Computed values

When monoclinic Sc₃Au₂Al₄ (space group #12) is calculated with GGA-PBEsol, the energy of formation is -0.67 eV per atom. When rhombohedral Ti₆NO (space group #148) is calculated with HSE06 hybrid DFT, the density of states within about 0.4 eV of the Fermi level is 0.380 states/eV per atom. We ran r2SCAN+SOC on the (112̄0) hexagonal Ta₃AsP₂ surface (space group #187) (thickness t = 5.0 Å) and found that its density of states within about 0.2 eV of the Fermi level is 0.700 states/eV per atom. When cubic Cs₂NaUCl₆ (space group #225) is calculated with HISS, the calculated band gap is 3.75 eV. When the (112̄0) hexagonal Mg₂PtAl surface (space group #194) (thickness t = 10.9 Å) is calculated with HSE12 (remark: doubtful: it includes the strain energy of another functional's geometry), the surface energy is 1.38 J/m². We ran DFT-LDA on the (110) surface of Sb2Te3 (space group Fdd2) (9.5 Å film) and found that its ionization potential is 4.69 eV. We ran GGA-PBEsol on Bi incorporated on the Si sublattice in chalcopyrite zinc silicon diphosphide (space group #122) (on 1 of 8 sublattice sites) and found that its substitution energy is 2.40 eV. When a neutral Se vacancy (next to 3 W) in orthorhombic TaW₃S₄Se₄ (space group #25) (24-site supercell) is calculated with MS0, the density of states within about 0.4 eV of the Fermi level is 0.334 states/eV per atom. When the (010) orthorhombic In₂Ga₃AsSb₄ surface (space group #44) (thickness t = 8.8 Å) is calculated with SevenNet-l3i5 (machine-learned potential), the surface energy is 0.37 J/m². When a neutral Bi vacancy (site 2 of 2) in rhombohedral SnGeBi₂Te₅ (space group #160) (supercell size: 36 atoms, reference: pure elements) is calculated with rVV10, the defect formation energy is 1.68 eV. When Ca incorporated on the Y sublattice (next to 6 Ag and 4 Au) in tetragonal Y₂AuAg₃ (space group #99) (on 1 of 8 sublattice sites) is calculated with PET-OMat-S (machine-learned potential), the substitution energy is 0.44 eV. We ran HSE06 hybrid DFT on a (110) slab of HfTiMnRh (thickness ~9 Å, Re replacing the outermost Mn atoms) and found that its calculated band gap is 0.00 eV.